DFT results

With BEEF-vdW on rev-vdW-DF2 geometries, we obtain for an ordered monolayer of the sulfonic acid C18H38O3S (R-SO3H → RSO3* + ½ H2, R = octadecyl) on clean Cu(111) (4.55 molecules per nm², 1 per cell) (remark: this kind of calculation missed its lab check; such changes were mostly too negative) a work function shift relative to the uncoated surface of -1.27 eV.